First-principles data

- La4SbTeS2 [Imma, orthorhombic]: r²SCAN+rVV10 electron occupation of the 5d subshell per lanthanum atom 2.1, electron occupation of the 4f subshell per lanthanum atom 0.2, mean energy of the filled lanthanum 4f states measured from the Fermi level -2.21 eV, electron occupation of the 5s subshell per antimony atom 1.5, mean energy of the filled antimony 5s states measured from the Fermi level -9.19 eV, electron occupation of the 5p subshell per antimony atom 3.7
- Mg2CuAu8 [Immm, orthorhombic]: r2SCAN reflectivity for light of wavelength 450 nm 59 %, reflectivity for light of wavelength 550 nm 71 %, reflectivity for light of wavelength 633 nm 80 %, reflectivity for light of wavelength 650 nm 81 %
- Ti4ZnInN2 [P-6m2, hexagonal]: r2SCAN Bader partial charge averaged over Ti sites 1.43 e, Bader partial charge averaged over Zn sites -0.97 e, Bader partial charge averaged over In sites -0.86 e, Bader partial charge averaged over N sites -1.94 e
- Sr2Cu3Zn2 [C2/m, monoclinic]: r2SCAN real part of the dielectric function at 633 nm -8.0, imaginary dielectric function ε2(633 nm) 8.0
- C8H10Ag2N6O4S [C2/c, monoclinic]: r²SCAN+rVV10 B/G ratio 2.77, longitudinal sound velocity 3.86 km/s, transverse sound velocity 1.91 km/s, mean sound speed 2.14 km/s, ΘD 300 K, κph,min 0.95 W/m-K
- C14H15Cl2NS [P-1, triclinic]: r²SCAN+rVV10 VB1–VB2 splitting 0.01 eV
- MgCo8 [I4/mmm, tetragonal]: r2SCAN shear modulus G 81.3 GPa, modulus of elasticity in tension 211 GPa, Poisson's ratio (μ) 0.30, density ρ 8.02 g cm⁻³, bulk modulus −V(∂P/∂V) 174 GPa, Ranganathan–Ostoja-Starzewski anisotropy index 1.7
- NaHgAlCl4 [P21/m]: HSE06 calculated smallest direct band-gap energy Eg,dir 4.08 eV, calculated SOC-corrected band gap 4.04 eV, calculated Eg^dir (with SOC) 4.05 eV
- Ba3Pt3Sn [Cmcm, orthorhombic]: r2SCAN Vzz(Sn) -4.96 ×10²¹ V/m², (Vxx − Vyy)/Vzz at the Sn site 0.65
- Ti5Sb3 [Pnma, orthorhombic]: r2SCAN avg. Bader vol. (Ti) 12.8 Å3, avg. Bader vol. (Sb) 29.7 Å3
- RbTl2CuO2 [Pnnm, orthorhombic]: HSE06 calculated smallest direct band-gap energy Eg,dir 1.33 eV, calculated SOC-corrected band gap 1.11 eV, calculated Eg^dir (with SOC) 1.30 eV
- LaCe2Ge [P21/m]: r2SCAN electronic density of states at the Fermi level N(EF) 1.21 per eV per atom